We ran PBEsol on the band of the wag of CH2 bonded to two C (one mode per cell) at the reacting site after the step Si-H* + Si(nPr)(OMe)3 → Si-Si(nPr)(OMe)2* + MeOH on Si(100)-(2×1), with one H on each dimer atom (1.2 nm² cell) (remark: the product may have lower forms) and found that its harmonic wavenumber is 1299 cm-1.
When the band of the O-H stretch of hydrogen-bonded OH bonded to Si (one mode per cell) at the reacting site after the step O-H* + O-MoCl4* → (O)2MoCl3* + HCl (earlier: MoCl5 binds at O-H and loses Cl as HCl) on amorphous SiO₂ surface model (OH coverage = 4.1 nm⁻²) (1.5 nm² surface cell) is calculated with r²SCAN+rVV10 (remark: such values missed their lab check in r2SCAN+rVV10; one small patch, and a learned potential made the glass; the product may have lower forms), the harmonic wavenumber is 3509 cm-1 and the harmonic wavenumber with D in place of H is 2560 cm-1.